First-principles data

| formula | symmetry | system | method | remark | result |
|---|---|---|---|---|---|
| MgZn4S4Te | R3m | - | HISS | - | electron band mass 0.21 m_0 |
| monoclinic AlGa5InSb7 | Cm, no. 8 | neutral point defect V_Ga (site 5 of 5), periodic cell with 42 atoms | PBEsol | doubtful: the moment doesn't fit the electron count, so bands are partly filled on this k-mesh | calculated energy gap between occupied and unoccupied states 0.000 eV |